Computed values

Al(CH3)2 adsorbed on Al-terminated RuAl(100) precovered with 2.5 (EtCp) per nm², 1.61 nm² cell by RPBE//rev-vdW-DF2 (remark: the same calculation in rev-vdW-DF2 missed its lab check on clean surfaces; the layer rearranges into a higher form than its reference, and a lower one may exist; an adsorbed state may be short-lived; the search may have missed a lower arrangement of the layer) -> formation energy (against Al(s), CH4(g) and H2(g)) 2.84 eV